* Cs3RbLi2Sb2 [Pm]: vdW-DF-C09 (remark: doubtful: it includes the strain energy of another functional's geometry) mixing enthalpy with respect to Cmcm Cs2LiSb and Cmcm Rb2LiSb 2.485 meV/atom